Calculated properties

crystal; system; functional; remark; net growth per cycle (GPC) of Ti at 400 °C [atoms/nm²]
thermal ALD of Al3Ti on Al-terminated Al3Ti(110) from TiCpCl3, then AlH3(N(CH3)3); doses: 10 Pa for 2 s then 100 Pa for 10 s, with 5 s purges; a mean-field microkinetic model on rev-vdW-DF2 (worse than guessing on published processes); "this model missed its lab check; the model has no sink for the precursor's carbon, so any that stays limits growth; the cycles deposit an excess of the co-reactant's metal, with solid Al4C3 favoured; the co-reactant alone keeps depositing its own metal"; 0.025